With LAK + Landauer transport, we obtain for the (22-41) TB in TaN (WC structure) (remark: the same calculation in r2SCAN missed its lab check on pure metals' clean boundaries; sensitive to the cell, as the crystal has few channels) a specific resistance of 70.6 fΩ m², a mean electron reflection probability of 66.7 % and a Landauer conductance per area of 0.009449 ×10¹⁵ S/m².
Calculations on the Σ81 (778)[1-10] symmetric tilt grain boundary in bcc Ta with r2SCAN + Landauer transport (remark: this method missed its lab check; a lower structure may exist; may depend on the cell's size; may not be converged) yield a specific resistance of 1.14 fΩ m², a mean electron reflection probability of 66.1 % and a Landauer conductance per area of 0.5811 ×10¹⁵ S/m².
With PBEsol + Landauer transport, we obtain for the [1-10]-tilt symmetric (1 1 12) grain boundary in WSi2 (C11b structure) (remark: the same calculation in r2SCAN missed its lab check on pure metals' clean boundaries; sensitive to the cell, as the crystal has few channels) a specific resistance of 12.0 fΩ m², a mean electron reflection probability of 65.8 % and a Landauer conductance per area of 0.05495 ×10¹⁵ S/m².
With PBEsol + Landauer transport, we obtain for the asymmetric 37° grain boundary (-3 1 5)/(7 -3 -8) in L10 TiAl (remark: the same calculation in r2SCAN missed its lab check on pure metals' clean boundaries; without spin, though a magnetic state lies lower) a specific resistance of 1.64 fΩ m², a mean electron reflection probability (incident from the (-3 1 5) grain) of 57.9 %, a mean electron reflection probability (incident from the (7 -3 -8) grain) of 59.2 % and a Landauer conductance per area of 0.3566 ×10¹⁵ S/m².
Calculations on the Σ5 (001) twist grain boundary in fcc Ag with r2SCAN + Landauer transport (remark: this method missed its lab check) yield a specific resistance of 0.195 fΩ m², a mean electron reflection probability of 14.3 % and a Landauer conductance per area of 0.7333 ×10¹⁵ S/m².
With r2SCAN + Landauer transport, we obtain for the Al-terminated θ-CuAl2(110) / 7 atomic planes of N-terminated rock-salt TaN(111) / Al-terminated θ-CuAl2(110) junction (stack listed bottom to top, 3:7:3 surface unit cells, maximum strain 2.1%, twist between close-packed rows of successive crystals 17° then 17°) (remark: this method missed its lab check on sharp joins of pure metals; an idealized interface; a form of nearly equal energy has another resistance; a layer is distorted or partly rebuilt; may not be converged) a specific resistance of 15.7 fΩ m² and a Landauer conductance per area of 0.05960 ×10¹⁵ S/m².
With r2SCAN + Landauer transport, we obtain for the Σ3 (110) twist grain boundary in rock-salt HfN (remark: this method missed its lab check on pure metals' clean boundaries; may not be converged) a specific resistance of 2.47 fΩ m², a mean electron reflection probability of 74.1 % and a Landauer conductance per area of 0.2997 ×10¹⁵ S/m².